When AlN(000-1) covered by TaGe2 is calculated with r²SCAN, the interface energy is 2.48 J/m².
We ran r2SCAN+rVV10 with HSE06 band edges on P213 PdGa(110) on P21/c La2SiO5(100) (remark: this method failed a lab check: a barrier's change between two metals on one substrate) and found that its electron barrier is 2.73 eV and its hole barrier is 3.51 eV.
We ran r2SCAN+rVV10 with HSE06 band edges on Fm-3m KCl(100) on R-3m GeSb2Te4(0001) and found that its valence offset (film less substrate) is -2.75 eV.
When the monolayer α-In2Se3 (tetrahedral In down)/Bi(01-12) interface is calculated with r2SCAN+rVV10, the unrelaxed work of separation is 0.285 J/m², the spacing is 3.486 Å, the work function of the contact is 4.128 eV and the change of vacuum level on adding the sheet is 1.464 eV.
When AgGaSe2(110) on top of MgSiAs2(110) is calculated with HSE (remark: not checked against measurements), the valence offset (film less substrate) is -0.27 eV and the conduction offset (film less substrate) is -0.62 eV.
When Si(001) covered by HfSi2, with S segregation is calculated with r²SCAN, the interface energy is 0.80 J/m².
We ran r2SCAN+rVV10 with HSE06 band edges on Nb3Si2(100)/HoAuSn(110) (remark: this method failed a lab check: a barrier's change between two metals on one substrate; 4f levels left out) and found that its electron barrier is 0.12 eV and its hole barrier is -0.08 eV.
When Ca0.5Pb0.5TiO3/YScO3 on KTaO3(001) is calculated with a dielectric-dependent hybrid+SOC (remark: this method failed a lab check: barrier for electrons), the electron barrier from the first layer into the second is 2.908 eV.
We ran r2SCAN+rVV10 on the YSb(100)/ZnF2(100) interface and found that its shortest distance across is 2.09 Å and its interface dipole is -0.68 eV.
When 1L-In2Se3-up/1L-BiI3 is calculated with r2SCAN+rVV10 with HSE06 band edges, the electron barrier from the lower sheet into the upper is -0.711 eV.
We ran r2SCAN+rVV10 with HSE06 band edges on F-43m BN(110) on Fm-3m Cs2PtCl6(110) and found that its valence offset (film less substrate) is 0.49 eV and its conduction offset (film less substrate) is 3.13 eV.
When the monolayer SnS2/Ag(111) interface is calculated with r2SCAN+rVV10, the unrelaxed work of separation is 0.902 J/m², the spacing is 2.394 Å, the work function of the contact is 4.505 eV and the change of vacuum level on adding the sheet is 0.564 eV.